DFT results

formula; space group; case; method; result
C4NbTaV2; #12; -; PET-OMat-S (machine-learned potential); frequency of the lowest Γ-point optical mode (negative values denote imaginary frequencies) 119.0 cm^-1
IrN2; #14; -0.75% biaxial strain parallel to (100); DFT-PBEsol; atomic volume 9.0 Å³ per atom